Computed values

According to RPBE//rev-vdW-DF2, the reaction Ir(EtCp)(cod)(g) + 9/2 CH3CH(CH3)OH(g) → Ir(s) + 9/2 CH3C(CH3)O(g) + 15/2 C2H4(g) (cod: 1,5-cyclooctadiene) (remark: this method missed its lab check, putting depositions too far uphill) has an electronic energy of reaction of 3.16 eV, a thermodynamic driving force as ΔG of reaction at 200 °C, each gas at 1 bar of -3.43 eV, a thermodynamic driving force as ΔG of reaction at 300 °C, each gas at 1 bar of -4.64 eV and a thermodynamic driving force as ΔG of reaction at 400 °C, each gas at 1 bar of -5.84 eV. According to RPBE//rev-vdW-DF2, the reaction Ru(PhEt)(chd)(g) + 14 O2(g) → Ru(s) + 14 CO2(g) + 9 H2(g) (PhEt: ethylbenzene, chd: 1,3-cyclohexadiene) (remark: this method missed its lab check, putting depositions too far uphill) has an electronic energy of reaction of -54.71 eV, a thermodynamic driving force as ΔG of reaction at 200 °C, each gas at 1 bar of -60.34 eV, a thermodynamic driving force as ΔG of reaction at 300 °C, each gas at 1 bar of -61.26 eV and a thermodynamic driving force as ΔG of reaction at 400 °C, each gas at 1 bar of -62.20 eV. According to r2SCAN+rVV10//rev-vdW-DF2, the reaction WOF4(g) + 5 SiH2I2(g) → WSi2(s) + 2 SiF2(g) + SiO(g) + 10 HI(g) (remark: this method missed its lab check, putting depositions too far uphill) has an electronic energy of reaction of 7.80 eV, a thermodynamic driving force as ΔG of reaction at 200 °C, each gas at 1 bar of 2.93 eV, a thermodynamic driving force as ΔG of reaction at 300 °C, each gas at 1 bar of 2.03 eV and a thermodynamic driving force as ΔG of reaction at 400 °C, each gas at 1 bar of 1.13 eV. According to optB88-vdW//rev-vdW-DF2, NiSi2 deposition via Ni(CO)4(g) + Si2H6(g) → NiSi2(s) + 4 CO(g) + 3 H2(g) (remark: this method missed its lab check, putting depositions too far uphill) has an electronic energy of reaction of 1.51 eV, a thermodynamic driving force as ΔG of reaction at 200 °C, each gas at 1 bar of -1.64 eV, a thermodynamic driving force as ΔG of reaction at 300 °C, each gas at 1 bar of -2.23 eV and a thermodynamic driving force as ΔG of reaction at 400 °C, each gas at 1 bar of -2.82 eV. According to r2SCAN+rVV10//rev-vdW-DF2, the reaction Pt(CH3)2(cod)(g) + SiH3N(CH3)2(g) → PtSi(s) + CH3NCH2(g) + 5 C2H2(g) + 6 H2(g) (cod: 1,5-cyclooctadiene) (remark: this method missed its lab check, putting depositions too far uphill) has an electronic energy of reaction of 13.60 eV, a thermodynamic driving force as ΔG of reaction at 200 °C, each gas at 1 bar of 5.20 eV, a thermodynamic driving force as ΔG of reaction at 300 °C, each gas at 1 bar of 3.77 eV and a thermodynamic driving force as ΔG of reaction at 400 °C, each gas at 1 bar of 2.31 eV. According to optB88-vdW//rev-vdW-DF2, the reaction TiCpCl3(g) + 3 Al(CH3)3(g) → TiAl(s) + AlCp(g) + AlCl3(g) + 9/4 C2H4(g) + 9/2 CH4(g) (remark: this method missed its lab check, putting depositions too far uphill) has an electronic energy of reaction of 1.31 eV, a thermodynamic driving force as ΔG of reaction at 200 °C, each gas at 1 bar of -0.87 eV, a thermodynamic driving force as ΔG of reaction at 300 °C, each gas at 1 bar of -1.31 eV and a thermodynamic driving force as ΔG of reaction at 400 °C, each gas at 1 bar of -1.73 eV. According to RPBE//rev-vdW-DF2, the reaction 3 Al(CH3CH(CH2)CH3)3(g) + Ti(N(CH3)2)3Cp(g) → Al3Ti(s) + 9 CH3C(CH2)CH3(g) + 3 CH3NCH2(g) + 5/2 C2H4(g) + 7/2 H2(g) (remark: this method missed its lab check, putting depositions too far uphill) has an electronic energy of reaction of 6.76 eV, a thermodynamic driving force as ΔG of reaction at 200 °C, each gas at 1 bar of -4.93 eV, a thermodynamic driving force as ΔG of reaction at 300 °C, each gas at 1 bar of -7.05 eV and a thermodynamic driving force as ΔG of reaction at 400 °C, each gas at 1 bar of -9.17 eV. At the optB88-vdW//rev-vdW-DF2 level, the reaction 1/2 [RhCl(CO)2]2(g) + 1/6 (CH3)2NNH2(g) → Rh(s) + 1/3 HCN(g) + 2 CO(g) + HCl(g) (remark: this method missed its lab check, putting depositions too far uphill) shows an electronic energy of reaction of 2.10 eV, a thermodynamic driving force as ΔG of reaction at 200 °C, each gas at 1 bar of 0.06 eV, a thermodynamic driving force as ΔG of reaction at 300 °C, each gas at 1 bar of -0.31 eV and a thermodynamic driving force as ΔG of reaction at 400 °C, each gas at 1 bar of -0.68 eV. At the rev-vdW-DF2 level, the reaction Mo(CH2CHCHCH2)3(g) + 16/3 O3(g) → Mo(s) + CH2CHCHCH2(g) + 8 CO2(g) + 6 H2(g) (remark: this method missed its lab check, putting depositions too far uphill) shows an electronic energy of reaction of -39.09 eV, a thermodynamic driving force as ΔG of reaction at 200 °C, each gas at 1 bar of -45.43 eV, a thermodynamic driving force as ΔG of reaction at 300 °C, each gas at 1 bar of -46.58 eV and a thermodynamic driving force as ΔG of reaction at 400 °C, each gas at 1 bar of -47.73 eV. At the optB88-vdW//rev-vdW-DF2 level, MoSi2(s) growth from the gas-phase reactants Mo(C6H6)2 + 2 SiCl4 + 4 H2 with 2 C6H6 and 8 HCl as gaseous by-products (remark: this method missed its lab check, putting depositions too far uphill) shows an electronic energy of reaction of 3.54 eV, a thermodynamic driving force as ΔG of reaction at 200 °C, each gas at 1 bar of 1.23 eV, a thermodynamic driving force as ΔG of reaction at 300 °C, each gas at 1 bar of 0.75 eV and a thermodynamic driving force as ΔG of reaction at 400 °C, each gas at 1 bar of 0.27 eV. At the rev-vdW-DF2 level, the reaction Cu(hfac)(vtms)(g) + 3 Al(C2H5)3(g) → CuAl2(s) + Al(C2H5)2(hfac)(g) + vtms(g) + 7 C2H4(g) + 7/2 H2(g) (hfac: hexafluoroacetylacetonate, vtms: vinyltrimethylsilane, SiC5H12) (remark: this method missed its lab check, putting depositions too far uphill) shows an electronic energy of reaction of 3.70 eV, a thermodynamic driving force as ΔG of reaction at 200 °C, each gas at 1 bar of -2.48 eV, a thermodynamic driving force as ΔG of reaction at 300 °C, each gas at 1 bar of -3.57 eV and a thermodynamic driving force as ΔG of reaction at 400 °C, each gas at 1 bar of -4.64 eV. At the rev-vdW-DF2 level, the reaction 3 Mo(PF3)6(g) + SiH4(g) → Mo3Si(s) + 18 PF3(g) + 2 H2(g) (remark: this method missed its lab check, putting depositions too far uphill) shows an electronic energy of reaction of 7.72 eV, a thermodynamic driving force as ΔG of reaction at 200 °C, each gas at 1 bar of -5.97 eV, a thermodynamic driving force as ΔG of reaction at 300 °C, each gas at 1 bar of -8.54 eV and a thermodynamic driving force as ΔG of reaction at 400 °C, each gas at 1 bar of -11.06 eV. At the optB88-vdW//rev-vdW-DF2 level, the reaction W((CH3)3CN)2(N(CH3)2)2(g) → W(s) + 3/2 CH3C(CH2)CH3(g) + 2 CH3NCH2(g) + 2 HCN(g) + 3 H2(g) (remark: this method missed its lab check, putting depositions too far uphill) shows an electronic energy of reaction of 7.51 eV, a thermodynamic driving force as ΔG of reaction at 200 °C, each gas at 1 bar of 1.16 eV, a thermodynamic driving force as ΔG of reaction at 300 °C, each gas at 1 bar of 0.06 eV and a thermodynamic driving force as ΔG of reaction at 400 °C, each gas at 1 bar of -1.06 eV. According to r2SCAN+rVV10//rev-vdW-DF2, the reaction Co(Me-amd)2(g) + 4 SiH3Cl(g) → CoSi2(s) + HMe-amd(g) + CH3NCNCH3(g) + 2 SiCl2(g) + 1/2 C2H4(g) + 6 H2(g) (HMe-amd: N,N'-dimethylacetamidine, Me-amd: N,N'-dimethylacetamidinate) (remark: this method missed its lab check, putting depositions too far uphill) has an electronic energy of reaction of 2.32 eV, a thermodynamic driving force as ΔG of reaction at 200 °C, each gas at 1 bar of -1.21 eV, a thermodynamic driving force as ΔG of reaction at 300 °C, each gas at 1 bar of -1.87 eV and a thermodynamic driving force as ΔG of reaction at 400 °C, each gas at 1 bar of -2.53 eV. According to optB88-vdW//rev-vdW-DF2, the reaction RuH2(PF3)4(g) + 1/2 [AlCl3]2(g) + 1/2 H2(g) → RuAl(s) + 4 PF3(g) + 3 HCl(g) (remark: this method missed its lab check, putting depositions too far uphill) has an electronic energy of reaction of 4.74 eV, a thermodynamic driving force as ΔG of reaction at 200 °C, each gas at 1 bar of 0.85 eV, a thermodynamic driving force as ΔG of reaction at 300 °C, each gas at 1 bar of 0.11 eV and a thermodynamic driving force as ΔG of reaction at 400 °C, each gas at 1 bar of -0.63 eV. According to RPBE//rev-vdW-DF2, the reaction 2 CoCp2(g) + 5/2 [Al(N(CH3)2)3]2(g) + 5/2 H2(g) → Co2Al5(s) + 15 CH3NCH2(g) + 10 C2H4(g) (remark: this method missed its lab check, putting depositions too far uphill) has an electronic energy of reaction of 13.71 eV, a thermodynamic driving force as ΔG of reaction at 200 °C, each gas at 1 bar of -2.75 eV, a thermodynamic driving force as ΔG of reaction at 300 °C, each gas at 1 bar of -5.89 eV and a thermodynamic driving force as ΔG of reaction at 400 °C, each gas at 1 bar of -9.00 eV. According to optB88-vdW//rev-vdW-DF2, the reaction 2 IrSi(s) + IrCp(CO)2(g) → Ir3Si(s) + SiO2(s) + 23/4 C(s) + 5/4 CH4(g) (remark: this method missed its lab check, putting depositions too far uphill) has an electronic energy of reaction of -7.55 eV, a thermodynamic driving force as ΔG of reaction at 200 °C, each gas at 1 bar of -7.01 eV, a thermodynamic driving force as ΔG of reaction at 300 °C, each gas at 1 bar of -6.90 eV and a thermodynamic driving force as ΔG of reaction at 400 °C, each gas at 1 bar of -6.78 eV. According to optB88-vdW//rev-vdW-DF2, the reaction NbI5(g) + 17/3 SiH4(g) → NbSi2(s) + 2/3 SiHI3(g) + 3 SiH3I(g) + 13/2 H2(g) (remark: this method missed its lab check, putting depositions too far uphill) has an electronic energy of reaction of -1.38 eV, a thermodynamic driving force as ΔG of reaction at 200 °C, each gas at 1 bar of -3.44 eV, a thermodynamic driving force as ΔG of reaction at 300 °C, each gas at 1 bar of -3.83 eV and a thermodynamic driving force as ΔG of reaction at 400 °C, each gas at 1 bar of -4.23 eV. At the optB88-vdW//rev-vdW-DF2 level, the reaction 5/16 Mo3Si(s) + SiHCl3(g) → 3/16 Mo5Si3(s) + 3/4 SiCl4(g) + 1/2 H2(g) (remark: not checked against measurements) shows an electronic energy of reaction of -0.14 eV, a thermodynamic driving force as ΔG of reaction at 200 °C, each gas at 1 bar of -0.21 eV, a thermodynamic driving force as ΔG of reaction at 300 °C, each gas at 1 bar of -0.22 eV and a thermodynamic driving force as ΔG of reaction at 400 °C, each gas at 1 bar of -0.23 eV. According to RPBE//rev-vdW-DF2, the reaction 3/2 MoSi2(s) + MoF6(g) → 1/2 Mo5Si3(s) + 3/2 SiF4(g) (remark: this method missed its lab check, putting depositions too far uphill) has an electronic energy of reaction of -5.25 eV, a thermodynamic driving force as ΔG of reaction at 200 °C, each gas at 1 bar of -5.61 eV, a thermodynamic driving force as ΔG of reaction at 300 °C, each gas at 1 bar of -5.68 eV and a thermodynamic driving force as ΔG of reaction at 400 °C, each gas at 1 bar of -5.76 eV. At the RPBE//rev-vdW-DF2 level, the reaction Ta(N(CH3)2)5(g) + 2 SiH4(g) → TaSi2(s) + 5 HCN(g) + 9 H2(g) + 5 CH3(g) (remark: this method missed its lab check, putting depositions too far uphill) shows an electronic energy of reaction of 15.08 eV, a thermodynamic driving force as ΔG of reaction at 200 °C, each gas at 1 bar of 1.80 eV, a thermodynamic driving force as ΔG of reaction at 300 °C, each gas at 1 bar of -0.49 eV and a thermodynamic driving force as ΔG of reaction at 400 °C, each gas at 1 bar of -2.81 eV. At the rev-vdW-DF2 level, the reaction 4 RuCp2(g) + 26 Al(CH3)2Cl(g) → Ru4Al13(s) + 13 Al(CH3)Cl2(g) + 20 C2H2(g) + 39 CH3(g) (remark: this method missed its lab check, putting depositions too far uphill) shows an electronic energy of reaction of 105.85 eV, a thermodynamic driving force as ΔG of reaction at 200 °C, each gas at 1 bar of 71.87 eV, a thermodynamic driving force as ΔG of reaction at 300 °C, each gas at 1 bar of 65.84 eV and a thermodynamic driving force as ΔG of reaction at 400 °C, each gas at 1 bar of 59.82 eV. According to rev-vdW-DF2, the reaction 3 Al3Ti(s) + Al(CH3)3(g) → 3 TiC(s) + 10 Al(s) + 9/2 H2(g) (remark: this method missed its lab check, putting depositions too far uphill) has an electronic energy of reaction of 0.19 eV, a thermodynamic driving force as ΔG of reaction at 200 °C, each gas at 1 bar of -2.32 eV, a thermodynamic driving force as ΔG of reaction at 300 °C, each gas at 1 bar of -2.67 eV and a thermodynamic driving force as ΔG of reaction at 400 °C, each gas at 1 bar of -3.02 eV. According to optB88-vdW//rev-vdW-DF2, the reaction 2 RuCp2(g) + 3 SiH3CH3(g) → Ru2Si3(s) + 23/2 C2H2(g) + 15/2 H2(g) (remark: this method missed its lab check, putting depositions too far uphill) has an electronic energy of reaction of 23.15 eV, a thermodynamic driving force as ΔG of reaction at 200 °C, each gas at 1 bar of 11.57 eV, a thermodynamic driving force as ΔG of reaction at 300 °C, each gas at 1 bar of 9.50 eV and a thermodynamic driving force as ΔG of reaction at 400 °C, each gas at 1 bar of 7.40 eV.